DFT results

V4W5 [I4/mmm], (110) surface, 13.0 Å film | v2-sregTM | calculated band-gap energy 0.00 eV
K$_2$MnI$_5$(100) slab [I4mm, #107], 12.5 Å thick film | PBEsol+DMFT | calculated band-gap energy 0.71 eV
K$_2$MgH$_4$(001) slab [I4/mmm, #139], 20.1 Å thick film | HSE06 hybrid DFT | calculated band-gap energy 3.57 eV
Ta2NbMo8 [C2/m] | DFT (PBEsol) | calculated band-gap energy 0.00 eV
Ru$_2$AuAl$_3$, thin (110)-oriented layer, thickness t ≈ 11 Å (ordered-cell indices), Ga substitution at the outermost Al sites | HSE06 hybrid DFT | calculated band-gap energy 0.00 eV
MoO$_2$ [Fm$\bar{3}$m, #225] | DFT-LDA | calculated band-gap energy 0.00 eV
Y3Sc7 [C2/m], (010) surface, 9.4 Å film | r2SCAN meta-GGA | calculated band-gap energy 0.00 eV
Mg2YPd4Al [R-3m], (11-20) surface, 9.0 Å film | HSE06 hybrid DFT | calculated band-gap energy 0.00 eV
Co$_2$Ni$_2$GeSi$_3$(110) slab [Fmm2, #42], 4.4 Å thick film | HSE06 hybrid DFT | calculated band-gap energy 0.00 eV
VRu$_3$(0001) slab [P6$_3$/mmc, #194], 4.2 Å thick film | HSE06 hybrid DFT | calculated band-gap energy 0.00 eV
LiCaSb [Pnma, #62] | HSE06 hybrid DFT | calculated band-gap energy 1.11 eV
MgCd2Zn3S6 [P31m] | GW (G0W0@r²SCAN) | calculated band-gap energy 3.28 eV
ZrNbN(100) slab [P4/nmm, #129], 4.9 Å thick film | HSE06 hybrid DFT | calculated band-gap energy 0.00 eV
TiNb(110) slab [P4/mmm, #123], 9.7 Å thick film | WC | calculated band-gap energy 0.00 eV
ordered SnS$_{0.5}$Se$_{1.5}$ [P2/m, #10] | HSE06 hybrid DFT | calculated band-gap energy 1.46 eV
CoAu$_2$Ga$_2$ [P3m1, #156] | BEEF-vdW | calculated band-gap energy 0.00 eV